Computed values

junction between β-AlGa0.75In0.25O3 and β-Ga1.25Al0.75O3 on a (−201) β-Ga2O3 substrate by a dielectric-dependent hybrid + spin-orbit coupling (remark: this method failed a lab check: barrier for holes) -> hole barrier from the first layer into the second 0.059 eV
SrTiO3/Ca0.5Pb0.5Sn0.5Ti0.5O3 on Ca0.5Pb0.5Sn0.5Ti0.5O3(001) by a dielectric-dependent hybrid + spin-orbit coupling -> hole barrier from the first layer into the second -0.861 eV, calculated first layer's gap 3.418 eV, calculated second layer's gap 3.414 eV
KTaO3/NaSbO3 on Ba0.5Pb0.5Ti0.25Ge0.75O3(001) by a dielectric-dependent hybrid + spin-orbit coupling -> hole barrier from the first layer into the second 0.534 eV, calculated first layer's gap 3.858 eV, calculated second layer's gap 3.362 eV
junction between BaTi0.25Zr0.75O3 and LaScO3 on a (001) BaTi0.25Zr0.75O3 substrate by a dielectric-dependent hybrid + spin-orbit coupling -> hole barrier from the first layer into the second -0.091 eV, calculated first layer's gap 4.255 eV, calculated second layer's gap 5.994 eV
junction between Sr0.5Ba0.5HfO3 and SrSnO3 on a (001) Sr0.5Ba0.5HfO3 substrate by a dielectric-dependent hybrid + spin-orbit coupling -> hole barrier from the first layer into the second 0.137 eV, calculated first layer's gap 6.000 eV, calculated second layer's gap 3.923 eV
junction between Ga0.8125Al0.1875N and Ga0.0625Al0.9375N on a (0001) AlN substrate by HSE06 + spin-orbit coupling (remark: this method failed a lab check: barrier for holes) -> hole barrier from the first layer into the second 0.709 eV
KNb0.75Sb0.25O3/PbTiO3 on PbTiO3(001) by a dielectric-dependent hybrid + spin-orbit coupling -> hole barrier from the first layer into the second -1.322 eV, calculated first layer's gap 3.302 eV, calculated second layer's gap 2.467 eV
junction between β-Ga1.75In0.25O3 and β-Al0.75In0.5Ga0.75O3 on a (010) β-Ga2O3 substrate by a dielectric-dependent hybrid + spin-orbit coupling (remark: this method failed a lab check: barrier for holes) -> hole barrier from the first layer into the second -0.077 eV
β-Al1.25Ga0.75O3/β-Al0.75Ga1.25O3 on β-Al0.75Ga1.25O3(010) by a dielectric-dependent hybrid + spin-orbit coupling (remark: this method failed a lab check: barrier for holes) -> hole barrier from the first layer into the second -0.078 eV
junction between PbTiO3 and Ag0.5K0.5TaO3 on a (001) PbTiO3 substrate by a dielectric-dependent hybrid + spin-orbit coupling -> hole barrier from the first layer into the second 0.899 eV, calculated first layer's gap 2.467 eV, calculated second layer's gap 3.589 eV
junction between LaScO3 and KNb0.25Ta0.75O3 on a (001) KNb0.25Ta0.75O3 substrate by a dielectric-dependent hybrid + spin-orbit coupling -> hole barrier from the first layer into the second 0.003 eV, calculated first layer's gap 6.200 eV, calculated second layer's gap 3.450 eV
junction between GaSb0.4375P0.5625 and Mg0.875Cd0.125S on a (110) GaAs substrate by HSE06 + spin-orbit coupling -> hole barrier from the first layer into the second 2.740 eV, calculated first layer's gap 1.209 eV, calculated second layer's gap 4.055 eV
junction between MgSe and InP on a (110) AlP0.5Sb0.5 substrate by HSE06 + spin-orbit coupling -> hole barrier from the first layer into the second -1.430 eV, calculated first layer's gap 3.550 eV, calculated second layer's gap 1.424 eV
InAs0.125P0.875/Zn0.125Mg0.875S0.75Te0.25 on CdS0.9375Te0.0625(110) by HSE06 + spin-orbit coupling -> hole barrier from the first layer into the second 0.777 eV, calculated first layer's gap 1.231 eV, calculated second layer's gap 2.816 eV
β-AlGaO3/β-Al0.75Ga1.25O3 on β-Al0.75Ga1.25O3(010) by a dielectric-dependent hybrid + spin-orbit coupling (remark: this method failed a lab check: barrier for holes) -> hole barrier from the first layer into the second -0.029 eV
junction between KNbO3 and Ca0.5Sr0.5SnO3 on a (001) BaGeO3 substrate by a dielectric-dependent hybrid + spin-orbit coupling -> hole barrier from the first layer into the second 0.629 eV, calculated first layer's gap 2.968 eV, calculated second layer's gap 4.958 eV
junction between β-Ga1.5Al0.5O3 and β-In0.25Al0.75GaO3 on a (010) β-Ga2O3 substrate by a dielectric-dependent hybrid + spin-orbit coupling (remark: this method failed a lab check: barrier for holes) -> hole barrier from the first layer into the second 0.053 eV
junction between CaTi0.25Zr0.75O3 and LaGaO3 on a (001) GdScO3 substrate by a dielectric-dependent hybrid + spin-orbit coupling -> hole barrier from the first layer into the second -0.236 eV, calculated first layer's gap 4.996 eV, calculated second layer's gap 5.561 eV
junction between In0.0625Al0.9375P0.9375Sb0.0625 and Ge on a (110) Ge substrate by HSE06 + spin-orbit coupling -> hole barrier from the first layer into the second -1.323 eV, calculated first layer's gap 1.867 eV, calculated second layer's gap 0.716 eV
junction between Ga0.375Al0.625N and AlN on a (0001) Ga0.375Al0.625N substrate by HSE06 + spin-orbit coupling (remark: this method failed a lab check: barrier for holes) -> hole barrier from the first layer into the second 0.194 eV
Ge/MgS on GaAs(110) by HSE06 + spin-orbit coupling -> hole barrier from the first layer into the second 3.316 eV, calculated first layer's gap 0.711 eV, calculated second layer's gap 4.532 eV
junction between β-Ga0.5Al1.5O3 and β-Al1.25In0.5Ga0.25O3 on a (001) β-Al0.75Ga1.25O3 substrate by a dielectric-dependent hybrid + spin-orbit coupling (remark: this method failed a lab check: barrier for holes) -> hole barrier from the first layer into the second -0.301 eV
β-Al0.75Ga1.25O3/β-Al0.75In0.25GaO3 on β-Al0.75Ga1.25O3(010) by a dielectric-dependent hybrid + spin-orbit coupling (remark: this method failed a lab check: barrier for holes) -> hole barrier from the first layer into the second -0.035 eV
junction between MgS and AlSb0.3125P0.6875 on a (110) GaAs substrate by HSE06 + spin-orbit coupling -> hole barrier from the first layer into the second -2.737 eV, calculated first layer's gap 4.532 eV, calculated second layer's gap 1.407 eV
β-Al1.25Ga0.75O3/β-Al1.5In0.25Ga0.25O3 on β-Al1.5In0.25Ga0.25O3(−201) by a dielectric-dependent hybrid + spin-orbit coupling (remark: this method failed a lab check: barrier for holes) -> hole barrier from the first layer into the second -0.156 eV
junction between BaTiO3 and SrTi0.75Zr0.25O3 on a (001) SrTiO3 substrate by a dielectric-dependent hybrid + spin-orbit coupling -> hole barrier from the first layer into the second 0.439 eV, calculated first layer's gap 3.203 eV, calculated second layer's gap 3.737 eV
junction between K0.5Ag0.5Nb0.75Sb0.25O3 and PbTiO3 on a (001) SrTiO3 substrate by a dielectric-dependent hybrid + spin-orbit coupling -> hole barrier from the first layer into the second -0.829 eV, calculated first layer's gap 2.857 eV, calculated second layer's gap 2.410 eV
junction between Ba0.5Ca0.5Sn0.75Ge0.25O3 and LaY0.25Al0.75O3 on a (001) Ba0.5Ca0.5Sn0.75Ge0.25O3 substrate by a dielectric-dependent hybrid + spin-orbit coupling -> hole barrier from the first layer into the second -0.629 eV, calculated first layer's gap 3.765 eV, calculated second layer's gap 6.397 eV
KNbO3/K0.5Na0.5TaO3 on SrTiO3(001) by a dielectric-dependent hybrid + spin-orbit coupling -> hole barrier from the first layer into the second 0.167 eV, calculated first layer's gap 2.983 eV, calculated second layer's gap 4.009 eV
junction between β-AlGaO3 and β-Al1.5In0.25Ga0.25O3 on a (010) β-Ga2O3 substrate by a dielectric-dependent hybrid + spin-orbit coupling (remark: this method failed a lab check: barrier for holes) -> hole barrier from the first layer into the second 0.197 eV
Ge/Cd0.4375Mg0.5625S0.9375Se0.0625 on Ge(110) by HSE06 + spin-orbit coupling -> hole barrier from the first layer into the second 2.404 eV, calculated first layer's gap 0.716 eV, calculated second layer's gap 3.115 eV
junction between Al0.375Ga0.625P0.5Sb0.5 and Zn0.375Mg0.625S0.4375Se0.5625 on a (110) GaAs substrate by HSE06 + spin-orbit coupling -> hole barrier from the first layer into the second 1.998 eV, calculated first layer's gap 1.083 eV, calculated second layer's gap 3.284 eV